Calculated properties

Crystal & Space group & Case & Theory & Remark & Result \\
\hline
α-quartz SiO2 & P3221 & interstitial Au, charge +2, spin 1/2, about C2 symmetry, nucleus: Si with 4 O at 1.59 to 1.66 Å, 3.33 Å from the atom with the most spin, mean of 2 alike & PBEsol on HSE06 geometries & the isotropic part lacks core polarization & isotropic hyperfine constant a(²⁹Si) 3.05 MHz; anisotropic HF interaction constant b for ²⁹Si (defined by A∥ = a + 2b) -0.27 MHz \\
isolated neutral Li–Li atom pair & - & head-on impact, CM-frame energies, lowest electronic state obtained & scalar-relativistic MP2 & not checked against measurements & classical turning point at 1 eV 1.675 Å; classical turning point at 30 eV 0.595 Å; classical turning point at 100 eV 0.3668 Å; classical turning point at 300 eV 0.1965 Å; classical turning point at 1000 eV 0.0860 Å \\
Cu$_{2}$O(100) with 5.6 bridging OH/nm² (model of native copper oxide) & - & tricarbonyl(trimethylenemethane)ruthenium adsorbed on a full inhibitor layer of (dimethylamino)trimethylsilane (bound by SiMe3(NMe2) + H* → SiC3H9* + C2H7N; 2.8 per nm²), surface cell area 1.43 nm², p = 10 Pa & transition-state theory on HSE06-D3(BJ)//r²SCAN+rVV10 & not checked against measurements; with estimated vibrations & log₁₀ of the equilibrium fractional surface coverage of the undissociated molecule at 250 °C, reactions excluded -10.9 \\
ZrO$_{2}$ with the monoclinic P21/c structure and 12.5% cationic substitution by Ce & - & polar-phase (001) in-plane lattice, ε$_{∥}$ = 0%, this phase in its lowest-energy epitaxial orientation, single quasirandom Zr$_{28}$Ce$_{4}$O$_{64}$ supercell & DFT-LDA & not checked against measurements & shortest pseudocubic lattice parameter 5.068 Å; intermediate pseudo-cubic cell parameter 5.243 Å; length of the longest pseudocubic cell edge 5.280 Å \\
pristine TiN(100) & - & reaction Ru(EtCp)2 → C14H17Ru* + H* (by C-H scission, with the H going to the surface's N; Ru(EtCp)2 = bis(ethylcyclopentadienyl)ruthenium), surface cell area 1.16 nm², p = 10 Pa & transition-state theory on optB88-vdW//r²SCAN+rVV10 & r2SCAN+rVV10 missed its lab check on sticking probabilities; crowded by its periodic images; its electronic state is in doubt; with estimated vibrations & log10 of the rate constant from the adsorbed state in s⁻¹ at 250 °C 4.6 \\
gaseous FeO(OH) & - & name: hydroxooxoiron & ωB97M-V without VV10//ωB97X-D3(BJ) & a ground state's spin is unsure & dipole moment 3.03 D \\
gas-phase dissociation WO2(NEtMe)2 → WO2(NEtMe) + NEtMe & - & - & PBE0-D3(BJ)//ωB97X-D3(BJ) & not checked against measurements & bond strength (BDE, 0 K) 3.78 eV \\
titanium disilicide (TiSi$_{2}$) & Fddd, no. 70 & Ge$_{\mathrm{Ti}}$, a < b < c & PBEsol + defect scattering theory & not checked against measurements & Tr(Δρ$_{0}$)/(3c) (c → 0) 33.4 μΩ cm per at.% \\